Calculated properties

Compound, Symmetry, System, Theory, Remark, Result
the aqueous reaction H2O + C6H16OSi4 (SMILES O[Si]12C[SiH]3C[SiH](C[SiH](C3)C1)C2) → C6H18O2Si4 (SMILES C[SiH]1C[SiH]2C[SiH](C1)C[Si](O)(O)C2), -, "undissociated molecules at 1 mol/L in pure water, no explicit solvent", r²SCAN-D4/SMD//B3LYP-D4, checked against only a few measurements, Gibbs energy of reaction at 25 °C -65.4 kJ/mol
gas-phase protolysis TaH3Cp2 + HI → TaH2Cp2I + H2, -, -, transition-state theory with Eckart tunneling on ωB97M-V//ωB97X-D3(BJ), this method missed its lab check on rates, "log10 of the reaction probability per collision (100 °C, high-pressure limit) -9.8; log10 of the reaction probability per collision (200 °C, high-pressure limit) -8.4; log10 of the reaction probability per collision (300 °C, high-pressure limit) -7.4; log10 of the reaction probability per collision (400 °C, high-pressure limit) -6.7"
bulk iron, Im-3m, etch reaction Fe(s) + 2 Hhfac(g) → Fe(hfac)2(g) + H2(g), rev-vdW-DF2//r²SCAN+rVV10, only r2SCAN+rVV10 has a lab check's verdict, overall reaction energy per atom removed 0.22 eV
gas-phase dissociation GeCl3(hfac) → GeCl2(hfac) + Cl, -, hfac: hexafluoroacetylacetonato, ωB97M-V//ωB97X-D3(BJ), not checked against measurements, bond dissociation energy at 0 K 2.97 eV
"MgO(100), clean surface", -, "band of the umbrella of CH3 bonded to Si (2 modes per cell) at the reacting site after the step SiMe3(NMe2) → SiMe3* + NMe2*, slab model with a cell area of 1.4 nm²", HSE06-D3(BJ), such values missed their lab check in r2SCAN+rVV10; the product may have lower forms, harmonic wavenumber (intensity-weighted mean) 1275 cm-1
InAl3P4, P-43m, "Cr on In's site, an ordered alloy", HSE06, this method missed its lab check on levels, zero phonon line (hole capture at charge -1) 1.24 eV; relaxation energy (hole capture at charge -1) 0.22 eV; mean phonon energy (hole capture at charge -1) 39 meV; lower bound on the Huang Rhys factor (hole capture at charge -1) 5.5; classical barrier to nonradiative capture (hole capture at charge -1) 1.21 eV; emission peak if radiative (hole capture at charge -1) 1.02 eV
fully OH-covered Si-face 4H-SiC(0001) surface (one OH on each surface Si), -, "band of the bend of OH bonded to Si (the higher in wavenumber of 2 such; one mode per cell) at the reacting site after the step O-H* + SiMe3(NMe2) → O-SiMe3* + HNMe2, slab model with a cell area of 1.0 nm²", r²SCAN+rVV10, not checked against measurements; an idealized termination; the product may have lower forms, "infrared intensity (per cell, field normal to the surface) 8.9 km/mol"
In-Zn-O in the amorphous phase (In:Zn at. ratio 2:1), -, "O atom (bonded to 4 Zn; 3.57 Å from the defect) at interstitial H (charge -1; as a hydroxyl; nearest metals Zn at 2.4 Å, Zn at 2.5 Å, Zn at 2.5 Å, Zn at 2.6 Å and In at 3.0 Å)", r2SCAN, "such values missed their lab check; a learned potential made the glass; it may ionize in a larger cell; metals trap two of the electrons, and in HSE06 such forms are almost never as stable as charge +1", quadrupole coupling C_Q of ¹⁷O 1.03 MHz; field-gradient asymmetry η 0.68
"hydroxylated β-Ga2O3(010), with 5.8 terminal OH and 5.8 bridging OH per nm²", -, "C atom (in C9H21O3Ti; bonded to H, O and 2 C; C-O 1.41 Å, C-C 1.52 Å) of the adsorbed product of the step O-H* + Ti(OiPr)4 → O-Ti(OiPr)3* + iPrOH, coverage 0.73 per nm²", PBEsol ΔSCF on r²SCAN+rVV10 geometries, "its lab check passed, but had no case like this; the product may have lower forms", "core-level C 1s binding energy (from the vacuum level of the adsorbate-free surface, calibrated to one measured line) 291.96 eV"
N diffusion into the Al-terminated Al3Ti(110) surface, -, "4 N adatoms per cell (5.7 per nm²), the least tightly bound one going from its lowest-energy absorbed state up to 2.15 Å deep to the lowest-energy one 2.15–5 Å deep, the rest staying on the surface", rev-vdW-DF2, not checked against measurements; a lower route may have been missed, overall barrier (without zero-point energy) 1.08 eV; zero-point correction to the barrier -0.03 eV; rate prefactor (300 °C) 7.8e+12 s⁻¹
orthorhombic Ni2Si, Pnma, "isolated 1.05 nm thick (001) slab, 18 atomic planes, both surfaces ending in Ni 0.64 Å above the adjacent Si plane as cut", r2SCAN, this method missed its lab check on elements' work functions, work function 4.68 eV
α-cristobalite SiO2(101) with a single-silanol density of 4.9 nm⁻², -, "band of the antisymmetric deformation of CH3 bonded to Si (4 modes per cell) at the reacting site after the step O-H* + SiMe3(OEt) → O-SiMe2(OEt)* + CH4, slab model with a cell area of 1.6 nm²", rev-vdW-DF2, such values missed their lab check in r2SCAN+rVV10; the product may have lower forms, harmonic wavenumber (intensity-weighted mean) 1405 cm-1
"bare Ge(100), with buckled dimers (p(2×2))", -, "C atom (in C5H5Mg; bonded to H, 2 C and Mg; one of 5 alike) of the adsorbed product of the step MgCp2 → Mg(C5H5)* + C5H5*, coverage 0.78 per nm²", PBEsol ΔSCF on r²SCAN+rVV10 geometries, not checked against measurements; the product may have lower forms, "core-level C 1s binding-energy shift (relative to C bonded to H, 2 C and Mg in gaseous MgCp2) -1.06 eV"
atomic nitrogen incorporated interstitially just below the (10-11)-oriented Ru surface, -, "weakest-bound of 7 N_ads per cell (10.6 nm⁻²) taken to its lowest-energy N_sub site ≤ 2.15 Å deep, the rest remaining N_ads", RPBE on rescaled rev-vdW-DF2 geometries, "the same calculation in rev-vdW-DF2 missed its lab check on pure metals; reference state: metastable, as a structure with two adatoms bonded lies lower", energy relative to N on the surface 0.17 eV
intermediate of the gas-phase ligand exchange Co(acac)2 + BCl3 → Co(acac)Cl + BCl2OC(CH3)(CHC(CH3)(O)), -, "quartet, with both the old and the new bonds; acac: acetylacetonate", ωB97X-D3(BJ), -, entropy at 298 K and 1 bar relative to the separated reactants -169.5 J/(mol K); total Hirshfeld charge on the first reactant's atoms 0.26 e; net spin population on the first reactant's atoms 2.94
In-Zn-O in the amorphous phase (In:Zn at. ratio 1:2), -, "O atom (bonded to 1 In and 3 Zn at 1.99 to 2.11 Å), non-defective cell, melt-quench realization 4", r2SCAN, "such values missed their lab check; a learned potential made the glass; the sign means little, as η is near 1", quadrupole coupling C_Q of ¹⁷O 2.65 MHz; field-gradient asymmetry η 0.99
GaAs, -, "Ga antisite on the As site neighboring a Li interstitial, charge -1, C3v symmetry, local vibrational mode: the highest of 3, mainly a stretch of Ga-Li", r2SCAN, -, "harmonic wavenumber 416 cm-1; harmonic wavenumber (64-site cell, one k-point) 414 cm-1; harmonic wavenumber (⁶Li in place of ⁷Li at the defect's Li) 445 cm-1"
amorphous In-Ga-Zn oxide (In:Ga:Zn = 2:1:2), -, "Zn atom (bonded to 4 O; 3.23 Å from the defect) at an O vacancy (charge +2; the missing O was bonded to 2 In and 1 Zn; nearest metals In at 2.3 Å, Zn at 2.6 Å, Zn at 2.8 Å, In at 2.9 Å and Zn at 3.2 Å)", r2SCAN, such values missed their lab check; a learned potential made the glass, quadrupole coupling C_Q of ⁶⁷Zn -19.6 MHz; field-gradient asymmetry η 0.69
amorphous In-Ga-Zn-O (In:Ga:Zn = 1:4:1), -, "O atom (bonded to 1 In, 1 Ga and 2 Zn at 1.96 to 2.17 Å), non-defective cell, melt-quench realization 7", r2SCAN, such values missed their lab check; a learned potential made the glass, quadrupole coupling C_Q of ¹⁷O 2.22 MHz; field-gradient asymmetry η 0.85
amorphous In-Ga-Zn-O (In:Ga:Zn = 1:3:2), -, "O atom (bonded to 2 Ga and 2 Zn at 1.91 to 2.12 Å), non-defective cell, melt-quench realization 6", r2SCAN, "such values missed their lab check; a learned potential made the glass; the sign means little, as η is near 1", quadrupole coupling C_Q of ¹⁷O 3.01 MHz; field-gradient asymmetry η 0.98
"ZrO2:Sn (Pca2₁, Sn on 6.25% of cation sites)", -, "(001)-oriented film at +2% epitaxial strain, biaxial, one Zr30Sn2O64 special quasirandom structure, uniform switching through the t-phase", HSE06 on r²SCAN+rVV10 geometries, "not checked against measurements; the band's highest image may be no saddle; the tetragonal structure is no minimum here, so the path may pass by others", switching barrier 38.4 meV per formula unit
clean β-Si3N4(0001) slab, -, "F atom (bonded to Si of the surface) of reacted SiF4 (split into F3Si (on N and Si) and F (on Si)), coverage 0.67 × 10¹⁴ cm⁻²", r²SCAN ΔSCF on r²SCAN+rVV10 geometries, "not checked against measurements; the surface is metastable, as it has a lower form; other products may be lower", core-level F 1s binding-energy shift (relative to F bonded to Si in gaseous SiF4) -2.73 eV; initial-state part of the F 1s shift (relative to F bonded to Si in gaseous SiF4) -0.71 eV; final-state (screening) part of the F 1s shift (relative to F bonded to Si in gaseous SiF4) -2.02 eV
a-Al2O3 with 7.2 OH/nm², -, "reaction O-H* + InMe3 → O-InMe2* + CH4 (first ligand exchange), 1.11 nm² simulation cell", transition-state theory on HSE06-D3(BJ)//r²SCAN+rVV10, r2SCAN+rVV10 missed its lab check on barriers; one patch of a glass that a learned potential made, "log10 of the rate constant of crossing the barrier in s⁻¹ (from the adsorbed state, 100 °C) 5.9; log10 of the rate constant of crossing the barrier in s⁻¹ (from the adsorbed state, 200 °C) 7.4; log10 of the rate constant of crossing the barrier in s⁻¹ (from the adsorbed state, 300 °C) 8.3; log10 of the rate constant of crossing the barrier in s⁻¹ (from the adsorbed state, 400 °C) 9.0"
otherwise hydrogen-covered silicon (110) face, -, "band of the bend of SiH bonded to three Si (4 modes per cell) at the reacting site before the step Br* + H* → HBr(g) (at two bonded surface atoms (Ge-Br and Ge-H)), slab model with a cell area of 1.3 nm²", rev-vdW-DF2, -, harmonic wavenumber (intensity-weighted mean) 600 cm-1
single La interstitial in silicon-rich amorphous SiN:H with 13% H content, -, "cell average, taking the minimum-energy configuration from each cell", r2SCAN, not checked against measurements; the glass is a bond-switching model, transition level above valence band (+3/+1) 0.22 eV
Si dangling bond (backed by two O and one Si) with added S near the interface of SiO2 on Si(001) (model 2), -, "within non-crystalline SiO2, 0.9 Å from interface no. 1", r2SCAN, "one site in one model; the defect moves or rebonds away from this site; the site was built around H, so may be tight; a lower structure may be missing; the passivant also bonds to other atoms; includes a wider rearrangement of the stack; its rebonding leaves an atom further out short of a bond; not checked against measurements", binding energy (positive if bound) relative to a free S atom (Fermi level at the VBM of Si) 2.53 eV
pristine Co(0001) surface, -, "reaction GaMe3 → GaMe2* + Me* (dissociative adsorption), 0.84 nm² simulation cell", r²SCAN+rVV10, this method missed its lab check on barriers; no saddle was found; the barrier from the intact adsorbed state is unknown, activation barrier (from the start of the path) 0.00 eV
Al7BN8, Cm, "Na on Al's site, an ordered alloy, on the 4b site with 4 N neighbours at a mean 1.90 Å", r2SCAN, this charge state isn't settled, "distance from the Na atom to its nearest neighbour, N (charge +2) 2.14 Å; displacement of the Na atom from the lattice site (charge +2) 0.96 Å; distance from the Na atom to its nearest neighbour, N (charge +1) 2.11 Å; displacement of the Na atom from the lattice site (charge +1) 0.81 Å; distance from the Na atom to its nearest neighbour, N (charge -1) 2.15 Å; displacement of the Na atom from the lattice site (charge -1) 0.10 Å"
hydrogen interstitial in low-density a-InGaZnO4 with a density of 5.53 g cm⁻³, -, S4 (168-atom structural model), r²SCAN + transition-state theory, "a learned potential made the glass; the activation energy is too high, to judge by measurements; corrected for the glass's own relaxation", "log10 of the defect's diffusivity in cm²/s (at 100 °C, Fermi level at the conduction band minimum, with trapping at charge -1) -18.6; log10 of the defect's diffusivity in cm²/s (at 200 °C, Fermi level at the conduction band minimum, with trapping at charge -1) -15.0; log10 of the defect's diffusivity in cm²/s (at 300 °C, Fermi level at the conduction band minimum, with trapping at charge -1) -12.7; log10 of the defect's diffusivity in cm²/s (at 400 °C, Fermi level at the conduction band minimum, with trapping at charge -1) -11.1"
the reaction C2H2* → CHC* + H* on Ru/Si-terminated CsCl-type RuSi(110) precovered with 9.3 SiCl per nm², -, 0.97 nm² cell, RPBE//rev-vdW-DF2, the surface itself rearranges; the layer rearranges into a lower form than its reference; the layer has a lower arrangement that the search missed; the top lies below the separated reactants or products, activation barrier from the adsorbed reactant 1.44 eV
Zn(C2H5)2 adsorbed on Mo(110) precovered with 2.3 acac per nm², -, "1.75 nm² cell, acac: acetylacetonate", rev-vdW-DF2, this method missed its lab check on clean surfaces; it may split as it lands; an adsorbed state may be short-lived; the layer has a lower arrangement that the search missed; the clean surface's cell may differ in width, change in adsorption energy from the clean surface (positive if weaker) 0.52 eV
InP, -, "Mg substitutional on In neighboring a N substitutional on P, charge -1, atom: In with 1 N at 2.23 Å and 3 P at 2.59 to 2.60 Å, 2.2 Å from the defect", r2SCAN, -, Bader charge of In (ground state) 0.96 e; change in the Bader charge of In (from the perfect crystal) 0.14 e